First-principles data

Ag2Au9Sn [P4/mmm] was studied in r2SCAN, where its bulk modulus B equals 129 GPa.
Within r2SCAN, monoclinic La3Pt8Ge3 [C2/m, No. 12] is found to have a bulk modulus B of 134 GPa.
Within r2SCAN, orthorhombic Zr2TaIr3 [Immm, No. 71] is found to have a bulk modulus B of 222 GPa.
monoclinic Pd8InTe2 [C2/m, No. 12] was studied in r2SCAN, where its bulk modulus B equals 116 GPa.
Within r2SCAN+rVV10, triclinic CdCON2H4Cl2 [P-1, No. 2] is found to have a bulk modulus B of 20 GPa.
Within r2SCAN, rhombohedral RbRhSe2 [R-3m, No. 166] is found to have a bulk modulus B of 58 GPa.
monoclinic CaV2TeO8 [C2/m, No. 12] was studied in r2SCAN, where its bulk modulus B equals 60 GPa.
Within r2SCAN, cubic Ca3Pt4Cd8 [Fm-3m, No. 225] is found to have a bulk modulus B of 87 GPa.
monoclinic BaCrF7 [P21/c, No. 14] was studied in r2SCAN+U, where its bulk modulus B equals 35 GPa.
cubic ScNbCo4 [F-43m, No. 216] was studied in r2SCAN, where its bulk modulus B equals 171 GPa.
Within r2SCAN, Sr2Ta2O7 [Cmc21] is found to have a bulk modulus B of 125 GPa.
monoclinic CuSnF6 [C2/c, No. 15] was studied in r2SCAN, where its bulk modulus B equals 41 GPa.